Simulation summary

clean RuAl(110), S atom (in C4H4S; bonded to C, and to 2 Ru and Al of the surface) of reacted thiophene (rearranged), coverage 1.00 per nm² / r²SCAN+rVV10 (remark: other products may be lower) / bond length S-C 2.01 Å / shortest bond length S-Ru (to the surface) 2.31 Å / longest bond length S-Ru (to the surface) 2.33 Å / bond length S-Al (to the surface) 2.37 Å / height above the adsorbate-free surface's top heavy atom 1.8 Å
(0001) face of hexagonal-phase La₂O₃ after hydroxylation, with OH at an areal density of 10.0 nm⁻², S atom (in C2H5S; bonded to C, and to 2 La of the surface; accepting an H bond from O) of the adsorbed product of the step OH* + EtSH → SEt* + H2O, coverage 0.83 per nm² / r²SCAN+rVV10 (remark: one of several forms of this termination; the surface is metastable, as it has a lower form; the product may have lower forms) / bond length S-C 1.83 Å / shortest bond length S-La (to the surface) 3.08 Å / longest bond length S-La (to the surface) 3.18 Å / hydrogen-bond length from H to its acceptor (accepted from O) 2.40 Å / height above the adsorbate-free surface's top heavy atom 0.8 Å